Relaxed structures from a DFT study of interstitial Ni at the As core of the Frank partial of vacancy type in GaAs (F-43m)

They can include metastable forms and reference structures, such as a clean host or a free molecule. Learned potentials proposed many of the starting structures, and made any amorphous part.

The defect in the dipole's cell (As308Ga308Ni, charge -1, net moment 1 μB), relaxed in r2SCAN:
617
Lattice="21.3215 -21.2769 -1.8854 20.0624 21.2769 1.9412 0 0 16.0337" pbc="T T T"
As 23.97 -11.875 0.047
Ga 26.29 -11.041 0.024
As 26.293 -8.583 0.03
Ga 28.54 -7.615 0.004
As 33.07 -7.458 0.028
Ga 7.882 -6.61 0.042
Ga 35.273 -6.264 0.048
As 28.514 -5.206 0.019
Ga 24.01 -4.543 0.038
As 7.944 -4.143 0.034
Ga 30.557 -3.881 0.031
As 35.279 -3.737 0.046
Ga 3.359 -2.953 0.023
As 24.105 -2.108 0.036
Ga 29.545 -1.698 0.032
Ga 26.367 -1.223 0.019
As 3.491 -0.469 0.028
As 37.706 -0.356 0.044
As 19.103 -18.344 0.088
Ga 21.491 -17.582 0.089
As 21.583 -15.118 0.069
Ga 23.942 -14.34 0.055
Ga 16.946 -14.1 0.074
As 17.002 -11.635 0.068
Ga 19.348 -10.947 0.063
Ga 12.433 -10.397 0.07
As 19.381 -8.498 0.061
As 12.449 -7.948 0.082
Ga 21.702 -7.753 0.05
Ga 14.814 -7.381 0.057
As 21.711 -5.308 0.05
As 14.843 -4.951 0.055
Ga 17.188 -4.327 0.064
Ga 10.31 -3.527 0.086
Ga 37.638 -2.853 0.051
As 17.244 -1.909 0.077
Ga 19.556 -1.173 0.057
Ga 12.65 -0.638 0.2
Ga 14.971 2.118 0.212
As 12.626 1.744 0.851
As 10.319 -1.19 1.119
Ga 9.471 7.562 1.781
As 7.356 6.184 1.936
As 14.092 7.651 1.919
As 9.534 10.023 1.872
As 16.307 11.024 1.946
Ga 11.685 11.329 1.908
Ga 27.459 -14.289 2.031
As 27.473 -11.786 2.037
Ga 29.688 -10.625 2.011
As 29.762 -8.161 2.028
Ga 25.153 -7.766 2.036
Ga 31.893 -6.786 2.036
As 25.154 -5.315 2.038
Ga 27.413 -4.386 2.023
As 31.889 -4.275 2.037
As 4.498 -3.835 2.03
Ga 6.881 -3.137 2.021
Ga 34.054 -2.936 2.043
As 27.732 -1.954 2.026
Ga 22.995 -1.248 2.043
As 7.064 -0.62 2.003
As 34.062 -0.306 2.036
Ga 4.752 0.316 2.036
Ga 38.949 0.452 2.045
Ga 31.873 0.995 2.026
As 22.991 1.18 2.041
Ga 25.297 1.956 2.029
As 4.957 2.818 2.007
As 32.155 3.478 2.018
Ga 7.375 3.603 2.008
Ga 34.54 4.032 2.02
As 25.302 4.363 2.02
As 18.543 4.527 2.039
Ga 27.647 4.933 2.017
Ga 20.829 5.308 2.022
As 34.651 6.518 2.01
As 27.726 7.365 2.002
As 20.849 7.747 1.989
Ga 30.104 7.872 2.005
Ga 23.163 8.488 1.993
Ga 16.336 8.582 1.958
As 30.126 10.327 1.996
As 23.194 10.932 1.979
Ga 25.534 11.62 1.987
Ga 18.613 11.866 1.96
As 25.576 14.067 1.978
As 18.638 14.322 1.951
Ga 20.979 15.107 1.961
As 21.046 17.565 1.953
As 22.672 -18.407 2.1
Ga 17.935 -17.491 2.09
As 25.115 -15.145 2.066
As 18.062 -15.012 2.077
Ga 20.424 -14.278 2.074
As 20.48 -11.814 2.065
As 13.549 -11.335 2.067
Ga 22.817 -11.045 2.053
Ga 15.9 -10.714 2.072
As 22.844 -8.586 2.051
As 15.925 -8.264 2.072
As 8.972 -7.565 2.051
Ga 18.271 -7.621 2.066
Ga 11.34 -7.012 2.089
As 18.297 -5.185 2.069
As 11.361 -4.567 2.099
Ga 20.61 -4.452 2.057
Ga 13.748 -4.125 2.082
As 20.689 -2.015 2.056
As 13.794 -1.729 2.104
Ga 16.143 -1.086 2.101
As 16.269 1.311 2.091
Ga 18.528 2.096 2.061
Ga 13.994 5.255 2.12
As 11.571 4.738 2.522
As 12.746 1.493 3.369
As 10.85 6.876 3.656
Ga 12.895 8.274 3.9
As 12.891 10.708 3.919
Ga 15.13 11.769 3.948
As 15.148 14.248 3.94
As 17.501 17.598 3.944
As 19.965 20.877 3.94
Ga 26.275 -11.038 4.042
As 26.283 -8.578 4.044
Ga 28.516 -7.582 4.025
As 33.075 -7.471 4.038
Ga 7.865 -6.626 4.048
As 28.5 -5.183 4.036
Ga 24.016 -4.545 4.046
As 7.906 -4.154 4.041
Ga 30.555 -3.878 4.039
As 35.278 -3.738 4.045
Ga 3.346 -2.959 4.024
As 24.109 -2.11 4.049
Ga 29.543 -1.696 4.016
Ga 26.371 -1.228 4.041
As 3.457 -0.475 4.013
As 37.703 -0.354 4.048
Ga 1.135 0.397 4.003
As 30.534 0.501 4.036
Ga 35.356 0.515 4.032
As 26.4 1.153 4.043
Ga 21.865 2.021 4.048
Ga 15.04 2.104 4.02
As 8.55 2.599 4.031
As 35.614 3.046 4.029
Ga 3.746 3.653 3.99
As 28.736 4.121 4.04
As 21.917 4.455 4.034
Ga 31.124 4.484 4.035
Ga 24.222 5.196 4.04
Ga 17.431 5.344 4.041
As 31.212 6.941 4.014
Ga 33.576 7.484 4.017
As 24.273 7.626 3.998
As 17.439 7.778 3.982
Ga 26.612 8.281 3.985
Ga 19.735 8.586 3.994
As 26.643 10.713 3.984
As 19.749 11.035 3.971
Ga 29.016 11.258 3.998
Ga 22.075 11.799 3.98
As 22.12 14.254 3.969
Ga 24.474 14.974 3.98
Ga 17.466 15.128 3.952
Ga 19.871 18.4 3.952
As 19.101 -18.344 4.1
Ga 21.489 -17.582 4.104
As 21.578 -15.118 4.083
Ga 23.935 -14.34 4.072
Ga 16.945 -14.107 4.08
As 23.961 -11.875 4.061
As 17.003 -11.643 4.073
Ga 19.349 -10.951 4.071
Ga 12.446 -10.41 4.07
As 19.384 -8.501 4.068
As 12.467 -7.968 4.068
Ga 21.706 -7.756 4.058
Ga 14.824 -7.377 4.091
Ga 35.274 -6.266 4.053
As 21.716 -5.31 4.058
As 14.857 -4.943 4.104
Ga 17.202 -4.331 4.084
Ga 37.635 -2.851 4.058
As 17.281 -1.913 4.089
Ga 19.583 -1.167 4.065
Ga 12.712 -0.796 4.118
Ga 8.212 0.09 4.102
As 19.569 1.264 4.09
As 15.172 4.499 4.08
Ga 10.286 -3.658 4.157
Ga 11.025 3.082 4.235
As 10.346 -1.233 4.785
Ga 28.614 1.831 4.797
Ga 9.56 7.321 5.78
As 9.598 9.873 5.828
As 7.348 6.142 5.893
As 13.995 7.522 5.933
Ga 11.685 11.307 5.921
Ga 27.495 -14.313 6.04
As 27.489 -11.804 6.031
Ga 29.717 -10.669 5.953
As 29.775 -8.19 6.001
Ga 31.892 -6.784 6.035
Ga 27.41 -4.377 6.044
As 31.89 -4.27 6.043
As 4.471 -3.848 6.034
Ga 6.844 -3.169 6.048
As 27.747 -1.949 6.044
As 34.125 -0.336 6.047
Ga 4.655 0.333 6.024
Ga 31.934 0.874 6.037
As 22.949 1.169 6.049
Ga 25.225 1.916 6.037
As 4.948 2.818 5.993
As 32.152 3.414 6.027
Ga 7.378 3.589 6.004
Ga 34.526 4.022 6.032
As 25.344 4.345 6.026
Ga 27.672 5.065 6.023
Ga 20.808 5.293 6.039
As 34.65 6.508 6.023
As 27.711 7.461 6.009
As 20.858 7.736 5.995
Ga 30.107 7.887 6.013
Ga 16.249 8.514 5.976
Ga 23.169 8.485 6
As 30.135 10.338 6.004
As 23.19 10.925 5.986
As 16.282 10.978 5.958
Ga 25.535 11.591 5.994
Ga 18.591 11.842 5.971
As 25.567 14.043 5.986
As 18.625 14.305 5.96
Ga 20.968 15.096 5.969
As 21.036 17.557 5.96
As 22.687 -18.407 6.109
Ga 17.933 -17.489 6.101
As 25.135 -15.149 6.07
As 18.059 -15.01 6.09
Ga 20.42 -14.276 6.086
As 20.477 -11.812 6.078
As 13.545 -11.331 6.084
Ga 22.812 -11.042 6.067
Ga 15.903 -10.734 6.081
As 22.841 -8.583 6.064
As 15.936 -8.293 6.081
Ga 25.149 -7.76 6.05
As 8.976 -7.569 6.055
Ga 18.276 -7.632 6.078
Ga 11.364 -7.094 6.082
As 25.153 -5.309 6.053
As 18.305 -5.199 6.082
As 11.415 -4.669 6.08
Ga 20.614 -4.461 6.067
Ga 13.749 -4.013 6.101
Ga 34.07 -2.951 6.051
As 20.682 -2.027 6.073
As 13.854 -1.567 6.136
Ga 22.987 -1.258 6.057
Ga 16.204 -1.036 6.09
As 6.915 -0.64 6.062
Ga 38.943 0.452 6.059
As 16.059 1.367 6.129
Ga 18.39 2.107 6.076
As 18.509 4.534 6.066
Ga 13.896 5.072 6.064
As 12.107 3.431 6.368
As 10.379 -1.193 7.325
Ga 28.614 1.832 7.27
As 10.706 6.856 7.837
Ga 8.32 0.191 7.942
Ga 12.828 8.196 7.93
As 12.874 10.659 7.93
As 15.14 14.241 7.948
Ga 26.29 -11.041 8.041
As 26.293 -8.583 8.047
Ga 28.54 -7.615 8.021
As 33.07 -7.458 8.045
As 28.514 -5.206 8.036
As 7.917 -4.168 8.039
Ga 30.557 -3.881 8.049
Ga 10.285 -3.621 7.979
Ga 3.35 -2.957 8.039
Ga 29.545 -1.698 8.048
Ga 26.368 -1.223 8.041
As 3.47 -0.471 8.045
Ga 1.144 0.397 8.026
As 30.533 0.502 8.035
As 26.401 1.157 8.032
As 8.582 2.814 8.034
As 35.614 3.045 8.038
Ga 3.768 3.65 8
As 28.735 4.126 8.01
As 21.924 4.451 8.037
Ga 31.123 4.483 8.016
Ga 24.227 5.194 8.012
As 31.211 6.94 8.016
Ga 33.575 7.487 8.026
As 24.271 7.624 8.01
As 17.447 7.778 7.977
Ga 26.61 8.278 8.03
Ga 19.741 8.584 7.988
As 26.641 10.71 8.009
As 19.749 11.031 7.977
Ga 29.014 11.253 8.006
Ga 15.109 11.754 7.953
Ga 22.074 11.794 7.987
As 22.112 14.248 7.976
Ga 24.463 14.961 7.983
Ga 17.46 15.125 7.96
As 17.498 17.597 7.952
Ga 19.87 18.4 7.961
As 19.966 20.879 7.957
As 19.105 -18.344 8.106
Ga 21.494 -17.582 8.109
As 21.584 -15.119 8.087
Ga 23.943 -14.341 8.075
Ga 16.946 -14.101 8.095
As 23.971 -11.876 8.065
As 17.003 -11.637 8.091
Ga 19.349 -10.949 8.084
Ga 12.434 -10.408 8.094
As 19.383 -8.499 8.085
As 12.454 -7.96 8.105
Ga 21.704 -7.754 8.071
Ga 14.82 -7.392 8.075
Ga 7.87 -6.635 8.056
Ga 35.273 -6.264 8.065
As 21.713 -5.308 8.074
As 14.856 -4.963 8.075
Ga 24.012 -4.543 8.059
Ga 17.198 -4.33 8.082
As 35.279 -3.737 8.064
Ga 37.637 -2.852 8.07
As 24.107 -2.109 8.062
As 17.259 -1.912 8.102
Ga 19.568 -1.173 8.082
Ga 12.696 -0.599 8.102
As 37.704 -0.356 8.068
Ga 35.356 0.514 8.062
As 19.571 1.258 8.05
Ga 21.866 2.017 8.053
As 15.11 4.518 8.109
Ga 17.385 5.347 8.074
Ga 14.956 2.113 8.228
Ga 10.729 4.34 8.151
As 12.602 1.736 8.881
Ga 9.473 7.564 9.795
As 7.358 6.185 9.946
As 14.093 7.653 9.935
As 9.534 10.025 9.888
Ga 11.685 11.329 9.924
Ga 27.463 -14.292 10.047
Ga 29.688 -10.625 10.028
As 29.762 -8.161 10.044
Ga 27.414 -4.386 10.042
As 4.499 -3.835 10.041
Ga 6.887 -3.161 10.037
As 27.734 -1.955 10.046
As 7.111 -0.646 9.988
Ga 4.784 0.316 10.014
Ga 31.872 0.995 10.045
Ga 25.296 1.955 10.047
As 4.966 2.819 10.019
As 32.155 3.478 10.036
Ga 7.38 3.606 10.027
Ga 34.54 4.032 10.041
As 25.301 4.362 10.037
Ga 27.646 4.931 10.034
Ga 20.825 5.304 10.039
As 34.652 6.517 10.034
As 27.725 7.364 10.019
As 20.846 7.744 10.006
Ga 30.103 7.869 10.021
Ga 23.16 8.483 10.01
Ga 16.337 8.581 9.975
As 30.126 10.324 10.013
As 23.189 10.926 9.995
As 16.307 11.024 9.962
Ga 25.529 11.61 10.002
Ga 18.612 11.865 9.977
As 25.565 14.055 9.991
As 18.636 14.321 9.968
Ga 20.977 15.104 9.979
As 21.04 17.563 9.969
As 22.683 -18.409 10.117
Ga 17.937 -17.492 10.109
As 25.121 -15.151 10.082
As 18.064 -15.013 10.097
Ga 20.426 -14.279 10.093
As 20.482 -11.815 10.085
As 27.475 -11.788 10.052
As 13.546 -11.327 10.096
Ga 22.818 -11.046 10.072
Ga 15.899 -10.711 10.093
As 22.845 -8.588 10.07
As 15.922 -8.261 10.097
Ga 25.154 -7.767 10.055
As 8.963 -7.564 10.068
Ga 18.268 -7.619 10.087
Ga 11.318 -6.971 10.074
Ga 31.894 -6.787 10.053
As 25.156 -5.316 10.058
As 18.293 -5.182 10.094
As 11.332 -4.505 10.065
Ga 20.607 -4.452 10.079
As 31.889 -4.276 10.054
Ga 13.733 -4.115 10.075
Ga 34.054 -2.936 10.061
As 20.681 -2.015 10.087
As 13.732 -1.72 10.062
Ga 22.989 -1.248 10.068
Ga 16.096 -1.08 10.091
As 34.061 -0.306 10.056
Ga 38.953 0.453 10.069
As 22.99 1.18 10.059
As 16.259 1.314 10.104
Ga 18.522 2.094 10.075
As 18.539 4.524 10.055
Ga 13.994 5.258 10.136
As 11.571 4.742 10.544
As 12.75 1.501 11.389
As 10.849 6.881 11.673
Ga 12.896 8.275 11.918
As 12.892 10.709 11.936
Ga 28.517 -7.583 12.042
Ga 3.367 -2.955 12.046
Ga 29.544 -1.696 12.033
As 3.521 -0.472 12.027
Ga 1.177 0.393 12.017
Ga 15.039 2.11 12.038
As 8.551 2.612 12.041
As 35.616 3.046 12.048
Ga 3.758 3.644 12.012
As 31.211 6.942 12.033
Ga 33.574 7.489 12.039
As 24.272 7.625 12.015
As 17.44 7.779 12
Ga 26.611 8.281 12.002
Ga 19.735 8.587 12.011
As 26.642 10.714 12.001
As 19.749 11.035 11.989
Ga 29.017 11.257 12.014
Ga 15.131 11.77 11.965
Ga 22.075 11.799 11.997
As 15.149 14.248 11.957
As 22.12 14.254 11.986
Ga 24.475 14.971 11.997
Ga 17.468 15.129 11.97
As 17.504 17.599 11.962
Ga 19.875 18.4 11.973
As 19.972 20.877 11.968
As 19.106 -18.345 12.116
Ga 21.496 -17.586 12.121
As 21.582 -15.121 12.099
Ga 23.94 -14.343 12.088
Ga 16.945 -14.105 12.098
As 23.964 -11.878 12.078
As 17.003 -11.64 12.092
Ga 26.278 -11.041 12.059
Ga 19.349 -10.95 12.088
Ga 12.434 -10.369 12.085
As 26.285 -8.58 12.061
As 19.383 -8.5 12.087
As 12.44 -7.912 12.082
Ga 21.705 -7.755 12.075
As 33.076 -7.471 12.055
Ga 14.807 -7.357 12.105
Ga 7.863 -6.624 12.071
Ga 35.275 -6.266 12.071
As 21.714 -5.31 12.077
As 28.502 -5.184 12.053
As 14.826 -4.92 12.118
Ga 24.015 -4.545 12.064
Ga 17.177 -4.318 12.097
As 7.902 -4.158 12.062
Ga 30.556 -3.878 12.056
As 35.28 -3.737 12.063
Ga 10.267 -3.596 12.128
Ga 37.638 -2.852 12.076
As 24.107 -2.111 12.068
As 17.218 -1.899 12.105
Ga 19.538 -1.167 12.082
Ga 26.37 -1.228 12.059
Ga 12.645 -0.805 12.07
As 37.705 -0.355 12.067
Ga 8.277 0.095 12.05
As 30.533 0.502 12.053
Ga 35.357 0.514 12.051
As 26.4 1.153 12.06
As 19.561 1.264 12.106
Ga 21.859 2.018 12.064
As 28.736 4.122 12.058
As 15.173 4.504 12.097
As 21.915 4.453 12.05
Ga 31.123 4.484 12.052
Ga 24.22 5.195 12.057
Ga 17.432 5.345 12.058
Ga 11.024 3.084 12.255
As 10.31 -1.207 12.62
Ga 28.613 1.832 12.814
Ga 9.559 7.323 13.8
As 9.599 9.875 13.845
As 7.35 6.144 13.91
Ga 11.685 11.307 13.938
As 27.49 -11.806 14.049
Ga 29.718 -10.67 13.971
As 29.776 -8.19 14.018
As 4.963 2.813 14.016
As 32.152 3.415 14.044
Ga 7.386 3.591 14.028
Ga 34.526 4.023 14.049
As 25.343 4.345 14.042
Ga 27.672 5.068 14.04
As 34.65 6.51 14.041
As 13.995 7.523 13.951
As 27.712 7.465 14.027
As 20.858 7.735 14.012
Ga 30.108 7.893 14.03
Ga 16.249 8.516 13.993
Ga 23.169 8.485 14.017
As 30.133 10.345 14.023
As 23.19 10.926 14.004
As 16.284 10.98 13.975
Ga 25.535 11.593 14.012
Ga 18.593 11.845 13.989
As 25.565 14.044 14.005
As 18.63 14.308 13.978
Ga 20.974 15.1 13.987
As 21.05 17.562 13.977
As 22.691 -18.408 14.127
Ga 17.934 -17.49 14.116
As 25.137 -15.15 14.087
As 18.06 -15.01 14.105
Ga 20.421 -14.277 14.1
Ga 27.497 -14.314 14.058
As 20.479 -11.813 14.093
As 13.539 -11.315 14.091
Ga 22.813 -11.043 14.081
Ga 15.898 -10.724 14.094
As 22.842 -8.584 14.08
As 15.925 -8.28 14.092
Ga 25.15 -7.762 14.066
As 8.978 -7.556 14.077
Ga 18.268 -7.625 14.09
Ga 11.353 -7.014 14.113
Ga 31.892 -6.785 14.052
As 25.154 -5.311 14.069
As 18.29 -5.191 14.092
As 11.369 -4.573 14.12
Ga 20.603 -4.459 14.08
Ga 27.411 -4.378 14.06
As 31.89 -4.271 14.06
Ga 13.717 -3.989 14.122
As 4.497 -3.834 14.057
Ga 6.879 -3.139 14.074
Ga 34.07 -2.952 14.068
As 20.665 -2.025 14.08
As 27.749 -1.949 14.06
Ga 22.974 -1.258 14.068
Ga 16.122 -1.04 14.124
As 7.027 -0.622 14.086
As 34.123 -0.337 14.063
Ga 4.736 0.317 14.057
Ga 38.956 0.451 14.071
Ga 31.933 0.875 14.054
As 22.946 1.169 14.065
As 16.053 1.367 14.146
Ga 25.223 1.916 14.054
Ga 18.384 2.103 14.093
As 18.508 4.532 14.083
Ga 13.901 5.073 14.085
Ga 20.807 5.292 14.056
As 13.745 -1.543 14.159
As 12.107 3.439 14.389
Ni 10.425 -1.16 14.95
Ga 28.613 1.833 15.287
As 10.705 6.854 15.855
Ga 12.826 8.194 15.948
As 12.874 10.659 15.948
Ga 8.459 0.175 16.027
Ga 1.161 0.395 16.037
As 26.4 1.157 16.048
Ga 3.773 3.648 16.016
As 28.735 4.128 16.027
Ga 31.124 4.486 16.033
Ga 24.227 5.196 16.029
As 31.211 6.943 16.032
Ga 33.572 7.498 16.038
As 24.273 7.627 16.027
As 17.451 7.783 15.994
Ga 26.612 8.283 16.048
Ga 19.744 8.588 16.005
As 26.644 10.716 16.027
As 19.753 11.036 15.994
Ga 29.017 11.266 16.026
Ga 15.109 11.754 15.97
Ga 22.078 11.801 16.004
As 15.142 14.241 15.965
As 22.121 14.255 15.995
Ga 24.473 14.975 16.004
Ga 17.463 15.126 15.977
As 17.503 17.598 15.969
Ga 19.879 18.401 15.977
As 19.986 20.879 15.966
As 30.532 0.502 16.052
Ga 35.358 0.513 16.075
As 19.569 1.259 16.067
Ga 21.865 2.018 16.07
As 8.592 2.827 16.061
As 35.615 3.044 16.053
As 15.12 4.523 16.129
As 21.925 4.452 16.054
Ga 17.391 5.353 16.092
Ga 10.714 4.339 16.168
